First-principles data

Formula & Symmetry & Method & Remark & top zone-centre optical mode [1/cm] \\
\hline
Ag$_{4}$Pd$_{5}$ & I4/mmm, tetragonal & EAM (force field) & without LO-TO splitting & 175 \\